r2SCAN+U gives CuGa2O4 [Pmma] (remark: with a gain too small to trust) a spin-spiral rotation angle per unit length of 146 ° per nm, a pitch length of the magnetic spiral of 25 angstrom and an angular deviation δθ from collinearity for the nearest twisted spin pair in the magnetic spiral of 42 deg.

r2SCAN+U gives Ni2SnO4 [Fd-3m] (remark: with a gain too small to trust) a spin-spiral rotation angle per unit length of 351 ° per nm, a pitch length of the magnetic spiral of 10 angstrom and an angular deviation δθ from collinearity for the nearest twisted spin pair in the magnetic spiral of 75 deg.

r2SCAN predicts that Gd3In5O12 [P-3m1] (remark: with a gain too small to trust) has a spin-spiral rotation angle per unit length of 659 ° per nm, a pitch length of the magnetic spiral of 5 angstrom and an angular deviation δθ from collinearity for the nearest twisted spin pair in the magnetic spiral of 60 deg.